DFT results

At the DFT-LDA level, BaPbZr2O6 (Pmm2) shows an a-axis lattice constant of 4.118 angstrom, a lattice parameter b of 8.226 angstrom, a unit-cell edge length c of 4.158 angstrom, a D$_{calc}$ of 7.345 g/cm3 and a d$_{max}$ from Ba to its first coordination shell of 3.109 angstrom.

According to PET-OMat-S (machine-learned potential), α-lithium aluminum oxide ((0001) in-plane biaxial strain of +1%, no out-of-plane cell relaxation) has an E$_{strained}$ − E$_{unstrained}$ of 2.453 meV per atom and a mean in-plane stress σ$_∥$ (positive = tensile) of 4.657 GPa.

According to PW91, NaScHf2O6 (I-42m) (remark: doubtful: it includes the strain energy of another functional's geometry) has a ΔH$_f$ of -3.22 eV atom⁻¹.

According to DFT (r2SCAN), Si$_5$C$_4$Ge (Imm2) has a ΔH$_f$ of -0.04 eV atom⁻¹.

At the SevenNet-l3i5 (machine-learned potential) level, Nd$_2$AlGaO$_6$ (R-3) ((0001) in-plane biaxial strain of +3%) shows a mean atomic volume of 11.8 Å3/atom.

At the revPBE level, In$_3$B$_2$P$_3$Sb$_2$ (R3m) (P = 4 GPa) shows an average DOS within approximately ±0.2 eV of the Fermi level of 0.254 states/eV per atom.

At the DFT-LDA level, B2 RuAl (Pm-3m) (+2.4% uniaxial strain along [001]) shows an average DOS within approximately ±0.2 eV of the Fermi level of 0.807 states/eV per atom and a mean Fermi velocity ⟨v$_F$⟩ of 5.448 10⁵ m/s.

According to PET-OMAD-S (machine-learned potential), Ga$_6$Sb$_5$Bi (P-4m2) has a bulk modulus of 47 GPa.

At the DFT (PBEsol) level, SnSSe (R3m) (uniaxial strain ε = -0.8% along [1-100]) shows a calculated minimum direct energy gap of 0.468 eV.

According to PW91, LuSbO$_4$ (P2$_1$2$_1$2) (remark: doubtful: it relaxed to a cell whose proportions differ from the given one's by over 8%) has a mean atomic volume of 12.8 Å3/atom.

According to PET-OMAD-S (machine-learned potential), NbTa$_3$ (P2/m) (remark: without LO-TO splitting) has an ω$_{max}$(Γ) of 180 cm^-1.

At the DFT-LDA level, VPt$_3$Se$_8$ (P-3m1) shows an average DOS within approximately ±0.4 eV of the Fermi level of 0.411 states/eV per atom, a spin polarization near E$_F$ of 36.24 % and a maximum spin magnetic moment on a single atom of 1.416 μ_B.